With the study of doping limits (r2SCAN+rVV10, against HSE06's band edges), we obtain for Ca3GeTe4 (R3m) an n-type dopability limit below the conduction-band minimum (CBM) of 0.70 eV.
With the study of doping limits (r2SCAN+rVV10, against HSE06's band edges), we obtain for cesium magnesium ruthenium bromide (Cs6Mg5RuBr18) (P-31m) an n-type dopability limit below the conduction-band minimum (CBM) of 2.58 eV.
With the study of doping limits (r2SCAN, against HSE06's band edges), we obtain for bismuth zirconium oxide (BiZrO4) (P-1) an n-type dopability limit below the conduction-band minimum (CBM) of 1.02 eV and a p-type dopability limit above the valence band edge of 1.04 eV.
Calculations on K3AgSn2O6 (P21) with the study of doping limits (r2SCAN, against HSE06's band edges) yield an n-type dopability limit below the conduction-band minimum (CBM) of 1.18 eV.
With the study of doping limits (r2SCAN, against HSE06's band edges), we obtain for strontium zirconium oxide (Sr6ZrO8) (Fm-3m) an n-type dopability limit below the conduction-band minimum (CBM) of -0.05 eV and a p-type dopability limit above the valence band edge of 1.63 eV.
With the study of doping limits (r2SCAN, against HSE06's band edges), we obtain for Ag2CdS4Si (P2_1) an n-type dopability limit below the conduction-band minimum (CBM) of 1.06 eV.
With the study of doping limits (r2SCAN, against HSE06's band edges), we obtain for K7NaSn8O12 (R32) an n-type dopability limit below the conduction-band minimum (CBM) of 0.67 eV.
With the study of doping limits (r2SCAN, against HSE06's band edges), we obtain for magnesium zinc oxide (MgZn5O6) (Cmc2_1) an n-type dopability limit below the conduction-band minimum (CBM) of -1.72 eV and a p-type dopability limit above the valence band edge of 0.18 eV.
With the study of doping limits (r2SCAN+rVV10, against HSE06's band edges), we obtain for AgCdCuSe4Sn (I-4) an n-type dopability limit below the conduction-band minimum (CBM) of 0.00 eV and a p-type dopability limit above the valence band edge of 0.22 eV.
Calculations on lead titanium oxide (PbTiO4) (I4_1md) with the study of doping limits (r2SCAN, against HSE06's band edges) yield an n-type dopability limit below the conduction-band minimum (CBM) of 0.23 eV and a p-type dopability limit above the valence band edge of 1.10 eV.
Calculations on CuAu-I Ga0.5Al0.5As with the study of doping limits (r2SCAN, against HSE06's band edges) yield an n-type dopability limit below the conduction-band minimum (CBM) of -0.28 eV and a p-type dopability limit above the valence band edge of -0.49 eV.
Calculations on monoclinic silver sulfocyanide with the study of doping limits (r2SCAN, against HSE06's band edges) yield an n-type dopability limit below the conduction-band minimum (CBM) of 2.25 eV.
With the study of doping limits (r2SCAN, against HSE06's band edges), we obtain for Ba3PtO4 (P-1) an n-type dopability limit below the conduction-band minimum (CBM) of 0.70 eV.
With the study of doping limits (r2SCAN+rVV10, against HSE06's band edges), we obtain for Al4Ca4PrTb3Te16 (P1) an n-type dopability limit below the conduction-band minimum (CBM) of 0.75 eV, a p-type dopability limit above the valence band edge of 1.15 eV and a lower of the n-type and p-type doping limits of 0.75 eV.
With the study of doping limits (r2SCAN+rVV10, against HSE06's band edges), we obtain for NaTlSr3O4 (R-3m) an n-type dopability limit below the conduction-band minimum (CBM) of 0.98 eV.
With the study of doping limits (r2SCAN, against HSE06's band edges), we obtain for magnesium beryllium telluride (MgBe3Te4) (Pmn2_1) an n-type dopability limit below the conduction-band minimum (CBM) of 1.05 eV.
With the study of doping limits (r2SCAN, against HSE06's band edges), we obtain for In4Ga2O9 (C2/m) an n-type dopability limit below the conduction-band minimum (CBM) of -1.70 eV.
With the study of doping limits (r2SCAN+rVV10, against HSE06's band edges), we obtain for Cd4Te2SeS (Pc) an n-type dopability limit below the conduction-band minimum (CBM) of -0.53 eV and a p-type dopability limit above the valence band edge of -0.10 eV.
Calculations on potassium tin oxide (K2Sn2O3) (C2/m) with the study of doping limits (r2SCAN, against HSE06's band edges) yield an n-type dopability limit below the conduction-band minimum (CBM) of -0.08 eV.
With the study of doping limits (r2SCAN+rVV10, against HSE06's band edges), we obtain for mercury zinc selenide (Hg2ZnSe3) (Cc) an n-type dopability limit below the conduction-band minimum (CBM) of -0.61 eV, a p-type dopability limit above the valence band edge of -0.15 eV and a lower of the n-type and p-type doping limits of -0.61 eV.
With the study of doping limits (r2SCAN, against HSE06's band edges), we obtain for pyrochlore yttrium hafnate (Fd-3m) an n-type dopability limit below the conduction-band minimum (CBM) of 0.64 eV.
With the study of doping limits (r2SCAN, against HSE06's band edges), we obtain for silver gold scandium oxide (AgAu3Sc4O8) (P6_3/mmc) an n-type dopability limit below the conduction-band minimum (CBM) of 1.83 eV.
With the study of doping limits (r2SCAN, against HSE06's band edges), we obtain for CdGe2Li4Se6Te (Cc) an n-type dopability limit below the conduction-band minimum (CBM) of 0.90 eV, a p-type dopability limit above the valence band edge of 0.87 eV and a lower of the n-type and p-type doping limits of 0.87 eV.
Calculations on SrSc2O4 (Cmcm) with the study of doping limits (r2SCAN, against HSE06's band edges) yield an n-type dopability limit below the conduction-band minimum (CBM) of -0.80 eV and a p-type dopability limit above the valence band edge of 0.72 eV.